Simulation summary

formula  space group  case  functional  remark  energy relative to the unstrained cell [meV/atom]  mean in-plane stress, positive in tension [GPa]
RbBrF2  R-3m  -1.5% biaxial strain in the (0001) plane  SevenNet-l3i5 (machine-learned potential)  doubtful: it relaxed to a cell whose proportions differ from the given one's by over 8%  0.610  -0.216